Calculated properties

- zinc-blende SiGe (space group F-43m), Ir on Si's site, an ordered alloy, in its lowest form at each charge: r²SCAN (remark: the same atoms are lower as another defect; the spin is unsure; not checked against measurements) defect relaxation volume in charge state -1 at E$_F$ = E$_{VBM}$ -0.5 Å3, ΔV$_{rel}$ (q = -1, E$_F$ = E$_C$) 2.3 Å3, lower bound over defect orientations of the formation energy change per unit tensile biaxial strain in the (001) plane, charge -1, Fermi level at VBM -74 meV/%, largest (most positive) strain derivative of the formation energy among defect orientations, (001) biaxial tension, charge state -1, Fermi level at the valence band maximum 42 meV/%, strain sensitivity of the defect formation energy under [110] uniaxial tensile stress, signed minimum over orientations (q = -1, Fermi level at VBM) -116 meV/%, max ∂E$_{form}$/∂ε for [110] uniaxial stress, tension positive, maximum taken over orientations, charge state q = -1, ε$_F$ = VBM 45 meV/%
- m-phase ZrO$_2$ (P21/c) with a germanium content of 6.25% of all cations, ε$_{xx}$ = ε$_{yy}$ = 0% referred to the polar phase's (001) plane, this phase's own lowest-energy orientation, one SQS realization, Zr$_{30}$Ge$_2$O$_{64}$: HSE06 on r²SCAN+rVV10 geometries (remark: not checked against measurements) calculated E$_{gap}$ (counting any defect levels) 4.96 eV
- dissociative electron attachment to gas-phase PtBr$_2$ yielding PtBr⁻ + Br: PBE0-D3(BJ)//ωB97X-D3(BJ) (remark: not checked against measurements) 0 K thermochemical threshold energy 1.03 eV
- a free-standing (100) film of 6 cation layers cut from antipolar orthorhombic (Pbca) Hf0.5Zr0.5O2, indexed on a 10.0 × 5.2 × 5.1 Å cell, Hf and Zr in alternate planes, 2×1 cell, bare: LDA on r²SCAN+rVV10 geometries (remark: not checked against measurements) E$_{surf}$ (mean of both faces) 1.97 J/m2, energy with respect to the bulk monoclinic (P21/c) phase 569.1 meV per cation, parent-crystal ΔE vs. bulk monoclinic (P21/c) 26.8 meV per cation, magnitude of the vacuum-level step across the film 0.00 eV
- H⁺ release by C$_3$H$_5$N$_2$⁺ in water to form its conjugate base C$_3$H$_4$N$_2$, ligand, in any protonation state: pyrazole: LC-ωPBE-D3(BJ)/SMD//B3LYP-D4 with no outer waters and a literature proton hydration energy (remark: the same calculation in ωB97M-V/SMD missed its lab check; the method's mean absolute error on like measurements is 3.8 log units) acidity constant pK_a at 25 °C 2.4
- reaction RuCp2* → Ru(cyclo[CCHCHCHCH])(Cp)* + H* on Ru(0001) precovered with 1.3 (Cp) per nm², surface cell area 1.59 nm²: RPBE//rev-vdW-DF2 (remark: any barrier to entering the layer is left out) transition-state energy relative to the gas-phase reactant 1.07 eV
- amorphous SiO$_2$ with 4.1 OH per 100 Å² of surface, reaction O-[C4H12NSi]* + WF6 → O-WF5* + [C4H12NSi]F at a full inhibitor layer of bis(dimethylamino)dimethylsilane (bound by SiMe2(NMe2)2 + H* → SiC4H12N* + C2H7N; 2.1 per nm²), supercell area 1.45 nm², p$_{gas}$ = 10 Pa: transition-state theory on HSE06-D3(BJ)//r²SCAN+rVV10 (remark: not checked against measurements; one patch of a glass that a learned potential made; the slab has a lower form; with estimated vibrations) log10 of the forward rate constant from the adsorbed state (s⁻¹) at 400 °C -3.1
- rock salt Al0.83Sc0.17N with In on 4.17% of the cation sites, stress-free, one quasi-random Al38Sc8In2N48 cell: LDA (remark: the same calculation in r2SCAN+rVV10 missed its lab check) energy relative to the wurtzite phase 151.5 meV per formula unit
- cell of 16 MgO formula units in the NaCl structure with 4 Be substituting for Mg, single quasi-random structure, (111) layer under 0% equibiaxial strain, sp. gr. P1: r²SCAN+rVV10 (remark: not checked against measurements; for one orientation of the dopants) mean bond distance around Be 1.593 Å, shortest Be bond length 1.548 Å, effective coordination number of Be 2.9, maximum Be displacement from the ideal position 0.95 Å, mean bond distance around Mg 2.079 Å, shortest Mg bond length 1.969 Å
- isolated neutral He–Xe atom pair, interaction energy as a fraction of the bare internuclear repulsion, lowest state identified: scalar-relativistic r²SCAN (remark: this method missed its lab check on noble gases' repulsion below 80 eV) screening function of the repulsive pair potential at 0.8 Å 0.0360, screening function of the repulsive pair potential at 0.9 Å 0.0273, screening function of the repulsive pair potential at 1 Å 0.0213, screening function of the repulsive pair potential at 1.1 Å 0.0170, screening function of the repulsive pair potential at 1.2 Å 0.0138, screening function of the repulsive pair potential at 1.3 Å 0.0113
- ferroelectric TaLiO$_3$ (space group R3c), B$_{\mathrm{Li}}$ defect: HSE06 (remark: the host's gap is unsure) transition level (+2/0) above E$_v$ 4.96 eV, transition level (+2/0) below E$_c$ 0.52 eV
- Cu(111) (clean surface), F atom (bonded to Al, and to Cu of the surface) of intact adsorbed AlMe2F, at a coverage of 1.14/nm²: PBEsol ΔSCF on r²SCAN+rVV10 geometries (remark: its lab check passed, but had no case like this) Fermi-referenced F 1s XPS binding energy calibrated to a single measured peak 684.18 eV
- a rearranged form of fluorinated rutile TiO2(110), with terminal F and bridging F, after replacing 1.7 O per nm² by 2 F each, 1.15 nm² cell: r²SCAN+rVV10 (remark: a rebuilt layer, which a real surface needn't reach; from a provisional projection; sensitive to the slab's thickness) ⟨ICOHP⟩ before modification (intact back bonds to F and O, surface Ti receiving 1 added F) -4.40 eV, ICOHP averaged over the intact back bonds from surface Ti carrying 1 added F to its F and O neighbors, after modification -4.43 eV
- gas-phase dissociative ionization e⁻ + MgCl(OtBu) → Mg(OtBu)⁺ (rearranged) + Cl + 2 e⁻: r²SCAN-D4//ωB97X-D3(BJ) (remark: not checked against measurements) 0 K thermochemical threshold energy 11.81 eV
- Mo(110) surface with a 1/2 ML (2×1) oxygen overlayer in threefold sites, surface O atom (bonded to 3 Mo, and to Hf of the adsorbate; 0.2 Å above the adsorbate-free surface's top heavy atom; one of 2 alike) beside reacted HfCl4 (split into Cl3Hf (on Mo and O) and Cl (on Mo)), at a coverage of 0.89/nm²: r²SCAN+rVV10 (remark: other products may be lower) shortest O-Mo bond distance 2.06 Å, longest O-Mo bond distance 2.35 Å, interatomic distance of the O-Hf bond (substrate to adsorbate) 2.00 Å
- MoO$_2$Cl$_2$ precursor or reactant on an unpassivated β-Ga$_2$O$_3$(010) surface, non-dissociative adsorption, θ = 0.73 nm⁻²: r²SCAN+rVV10 (remark: the surface is metastable, as it has a lower form; at best metastable, as a reacted form is lower in r2SCAN+rVV10) shortest Cl-Ga bond length between adsorbate and surface 2.28 Å, shortest Mo-O bond length between adsorbate and surface 1.88 Å, shortest O-Ga bond length between adsorbate and surface 1.89 Å, largest Δr(Mo–Cl) upon adsorption 0.363 Å, largest Δr(Mo–O) upon adsorption 0.082 Å
- gas-phase addition of SiH$_4$ to WOCl$_4$ to form W(SiH$_3$)(OH)Cl$_4$: ωB97M-V//ωB97X-D3(BJ) (remark: not checked against measurements) ΔH‡(298 K) relative to separated reactants on the singlet surface 203.2 kJ mol⁻¹
- amorphous In-Ga mixed oxide with a molar In-to-Ga ratio of 2:1, O atom (bonded to 2 In and 2 Ga; 3.48 Å from the defect) at interstitial H (charge +1; as a hydroxyl; nearest metals Ga at 2.4 Å, In at 2.4 Å, Ga at 2.6 Å, Ga at 2.6 Å and In at 2.8 Å): r²SCAN (remark: such values missed their lab check; a learned potential made the glass; includes a lasting rearrangement of the glass) ¹⁷O C_Q 2.39 MHz, quadrupole asymmetry parameter η 0.72
- gaseous SiBr(OMe)3, name: bromotrimethoxysilane: binary-encounter-Bethe (BEB) theory on Hartree-Fock orbitals with an ωB97M-V threshold (remark: not checked against measurements) total electron impact ionisation cross-section at 100 eV 18.2 Å², total electron impact ionisation cross-section at 200 eV 14.8 Å², total electron impact ionisation cross-section at 500 eV 8.83 Å², total electron impact ionisation cross-section at 1000 eV 5.39 Å²
- the reactant complex of the gas-phase protolysis RhCl(CO)2 + N2H4 → Rh(NH2NH)(CO)2 + HCl, singlet: PW6B95-D3(BJ)//ωB97X-D3(BJ) (remark: not checked against measurements) enthalpy at 298 K with respect to the infinitely separated reactants -152.3 kJ mol⁻¹
- clean GaAs(001) beta2(2x4), reaction GaCl3(g) → GaCl2* + Cl* (dissociative adsorption) at the two atoms of one dimer (bare As and bare As), topmost dimer, cell area 2.55 nm²: ωB97M-V//r²SCAN+rVV10 (remark: r2SCAN+rVV10 missed its lab check on barriers) activation energy from the adsorbed state 2.98 eV, transition-state energy relative to the separated reactants 1.30 eV, E$_a$,rev 2.17 eV
- isolated neutral O–Cl atom pair, lowest-lying state found, central collision (b = 0), energy in the centre-of-mass frame: scalar-relativistic Hartree-Fock (remark: not checked against measurements) apsis of the collision at 1000 eV 0.3369 Å, apsis of the collision at 3000 eV 0.2051 Å
- amorphous In-Ga-Zn oxide (In:Ga:Zn = 2:1:1), O atom (bonded to 2 Ga and 2 Zn; 2.73 Å from the defect) at an O vacancy (charge +2; the missing O was bonded to 2 Ga and 1 Zn; nearest metals Zn at 2.0 Å, Ga at 2.2 Å, Ga at 2.3 Å, Ga at 2.5 Å and Ga at 3.3 Å): HSE06 on r²SCAN geometries (remark: such values missed their lab check; a learned potential made the glass) ¹⁷O C_Q 3.14 MHz
- bare W(110) slab, reaction Hf(OiPr)4 → C12H27HfO4* + H* (by C-H scission; Hf(OiPr)4 = tetraisopropoxohafnium) at a full inhibitor layer of aniline (bound by aniline → C6H6N* + ½ H2; 2.0 per nm²), 1.48 nm² supercell: r²SCAN+rVV10 (remark: not checked against measurements) transition-state energy relative to the separated reactants -0.63 eV, activation barrier from the adsorbed state 1.45 eV, ΔE$_{TS}$, inhibited minus uninhibited surface, each at its best site 2.72 eV
- m-phase HfO$_2$(001) on an amorphous SiO$_2$ layer, Hf atom (bonded to 7 O at 2.00 to 2.22 Å; 2.6 Å from the defect's centre; 1.5 Å into the monoclinic HfO2 from the interface) at interstitial H (charge +1; 0.4 Å into the amorphous SiO2 from the interface) in a stack: HSE06 ΔSCF (remark: atoms' shifts narrowly missed their lab check; one small model of the interface; the frozen core made Hf's shifts 21% too large in test molecules) Hf 4f XPS peak shift on the binding-energy scale, measured from the mean position inside the defect-free monoclinic-phase HfO$_2$ 0.54 eV
- polar o-phase of HfO$_2$ (Pca2₁), (001)-oriented film, ε = +3% (biaxial), monodomain, x1 along the long cell axis, x3 along P referenced to fluorite: r²SCAN+rVV10 (remark: not checked against measurements) clamped-film piezoelectric coefficient d$_{33}$,f along the film normal -7.05 pm/V
- gaseous Sb(NMe2)3⁺, doublet, cation of: tris(dimethylamido)antimony: ωB97X-D3(BJ) E$_{ZPE}$ 6.701 eV
- hydroxylated rutile SnO2(110), with 4.7 terminal OH and 4.7 bridging OH per nm², band of the bend of OH bonded to two Sn (the higher in wavenumber of 2 such; 6 modes per cell), cell area 1.3 nm²: r²SCAN+rVV10 (remark: such values missed their lab check in r2SCAN+rVV10) intensity-weighted average harmonic wavenumber 1186 cm⁻¹, harmonic freq. (deuterated, H → D) 860 cm⁻¹
- amorphous In-Zn mixed oxide with a molar In-to-Zn ratio of 5:1, O atom (bonded to 4 In; 2.62 Å from the defect) at interstitial H (charge +1; as a hydroxyl; nearest metals In at 2.4 Å, In at 2.5 Å, In at 2.6 Å, In at 2.8 Å and In at 3.3 Å): HSE06 on r²SCAN geometries (remark: such values missed their lab check; a learned potential made the glass) ¹⁷O C_Q 1.80 MHz
- gaseous WO2F2, name: difluorodioxotungsten: ωB97X-D3(BJ) E$_{ZPE}$ 0.303 eV, lowest harmonic vibrational frequency 187 cm⁻¹, highest ν$_{harm}$ 1100 cm⁻¹
- ZnGaInO$_4$ (space group P2/m), Al$_{\mathrm{Ga}}$–V$_{\mathrm{O}}$ center, ordered cations, at the O site with nearest neighbours 1 Ga + 3 In (d$_{avg}$ = 2.15 Å), spin moment 0 μB in the +2 charge state and 1 μB in the +1 charge state: HSE06 (remark: one charge is never the lowest (negative U); the pair isn't bound at some charges) configuration-coordinate difference ΔQ between the q = +2 and q = +1 equilibrium geometries 3.47 amu^½ Å, maximum atomic displacement between charge states +2 and +1 0.17 Å
- interstitial H near the Al$_2$O$_3$/Si(001) interface, 0.2 Å into the Si from interface 2, the lower (001) face of Si against Al2O3, bonded to 1 O at charge +1, bonded to 1 Si at charge -1: TASK (remark: one site in one model; shallow levels aren't counted) charge state of lowest formation energy with E$_F$ at the silicon valence band edge 1 e, equilibrium defect charge for the Fermi level at E$_C$ of Si -1 e